When Cl$_{O}$ in tetragonal BaTiO$_{3}$ (on the 1b site with 2 Ti neighbours at a mean 2.05 Å) is calculated with DD-RSH-CAM (remark: the perfect host is probably unstable at 0 K), the closest chlorine–titanium distance, charge state +1 is 2.39 Å, the Cl off-site displacement, q = +1 is 0.11 Å, the closest chlorine–titanium distance, charge state 0 is 2.38 Å and the Cl off-site displacement, q = 0 is 0.11 Å.

When Cl$_{i}$ in cubic SrTiO$_{3}$ is calculated with HSE (remark: the guest may have taken a host atom's site), the closest chlorine–titanium distance, charge state +1 is 2.31 Å and the closest chlorine–titanium distance, charge state -1 is 2.35 Å.